DFT results

compound  symmetry  functional  result
CsFeGeO4  Cc  r2SCAN  largest atom-resolved magnetic moment 3.52 μ_B; Js 0.00 T; FM stabilisation energy against the most favourable competing order -305 meV per magnetic atom
Co4FeMnTi2  P4/mmm  r2SCAN  largest atom-resolved magnetic moment 3.43 μ_B; Js 1.24 T; abs(P(EF)) 53 %; FM stabilisation energy against the most favourable competing order 118 meV per magnetic atom
Cr2Te2I  Pnma  r2SCAN+rVV10  largest atom-resolved magnetic moment 3.67 μ_B; Js 0.61 T; abs(P(EF)) 100 %; FM stabilisation energy against the most favourable competing order 31.3 meV per magnetic atom
BaFe4S5  C2/m  r2SCAN  largest atom-resolved magnetic moment 3.16 μ_B; Js 0.00 T; FM stabilisation energy against the most favourable competing order -168 meV per magnetic atom